Within DFT (r2SCAN), antisite Se on the Zn sublattice (SeZn) in zinc-blende ZnSe (charge state 0) (remark: such values missed their lab check, which had only other elements) is found to have a ΔE_B(Zn 2p) relative to the perfect crystal (initial state, mean of 3 atoms 4.7 Å from the defect centre) of -0.25 eV.